CsNbW2Se6 (P-62m) by r²SCAN+rVV10 -> density 6.51 g/cm³, energy above competing phases -25 meV/atom, cohesive energy 4.95 eV/atom
KMgI<sub>3</sub> (R-3, No. 148) by DFT-HSE06 -> computed band gap 4.58 eV
Li<sub>2</sub>ZrBr<sub>4</sub>Cl<sub>2</sub> (Cc, No. 9) by DFT-r2SCAN -> volume 26.9 Å³ per atom
GdCrReB<sub>6</sub> (Imm2, No. 44) by DFT-r2SCAN -> formation energy -0.49 eV per atom
SrMnNiAs<sub>2</sub> (P4/nmm, No. 129) by DFT-r2SCAN -> density 5.80 g/cm³, energy above competing phases 12 meV/atom, cohesive energy 3.90 eV/atom, states at Fermi level 0.39 per eV per atom
Mn<sub>2</sub>(NH<sub>3</sub>)S<sub>2</sub> (P2<sub>1</sub>/m, No. 11) by r²SCAN+rVV10 -> volume 14.1 Å³ per atom
TiFeAs (P4/nmm, No. 129) by DFT-PBEsol (remark: the magnetic order is undecided) -> largest atomic moment 0.63 μB, magnetisation 0.16 T, size of the spin polarisation at Fermi level 54 %, lead of parallel spins over the best other order 2 meV per magnetic atom
Re<sub>2</sub>Ni<sub>2</sub>Os (Ama2, No. 40) by DFT-r2SCAN -> density 17.58 g/cm³, energy above competing phases 51 meV/atom, cohesive energy 6.53 eV/atom, states at Fermi level 0.74 per eV per atom
LuZrNS<sub>2</sub> (P4/nmm, No. 129) by DFT-HSE06 -> volume 19.1 Å³ per atom
Lu<sub>2</sub>Co<sub>3</sub>Si (P6<sub>3</sub>/mmc, No. 194), spin-restricted by DFT-r2SCAN -> formation energy -0.38 eV per atom
Ni2(BO3)(BrO3) (R3) by r²SCAN+U -> formation energy -1.06 eV per atom
ScIrB<sub>2</sub> (Pnma, No. 62), temperature: 1600 by PET-MAD, by classical dynamics at 300 K -> linear thermal expansion at 300 K in dynamics under a universal potential 9.0 10⁻⁶/K
Cs<sub>9</sub>Cr<sub>2</sub>P<sub>4</sub>H<sub>5</sub> (C2/m, No. 12) by r²SCAN+rVV10 -> computed least direct gap 0.37 eV
BC8 Si by DFT-r2SCAN -> bulk modulus 92 GPa; vs experimental value: bulk modulus 117 GPa (Si-III (bc8), pressure derivative fixed at 5, compression)
paraelectric SbSI (Pnma) by an optimally tuned hybrid (PBE-based) -> tuned share of exact exchange at short range 33.4 %, spread of the Wannier function that it's tuned on 2.79 Å²
SmVO3 (Pnma) by DFT-PBE -> density 7.09 g/cm³, energy above competing phases 4 meV/atom, states at Fermi level 0.35 per eV per atom; vs experimental value: density 7.03 g/cm³ (perovskite, from unit-cell volume)